{"formula": "trigonal MnFeSi", "sg": "P3m1", "case": "neutral Si vacancy (next to 5 Fe and 3 Mn), calculated in a cell of 36 atoms", "xc": "PBEsol", "remark": "not the ground state; doubtful: the moment doesn't fit the electron count, so bands are partly filled on this k-mesh", "total magnetic moment per cell [μB]": 9.338, "maximum local spin moment [μB]": 2.150}
{"formula": "orthorhombic Ca2MgCu3Sn4", "sg": "C222", "case": "Cu-site Li (8-fold site), 1/9 substitution", "xc": "PET-OMat-S (machine-learned potential)", "substitution energy E_sub [eV]": -0.54}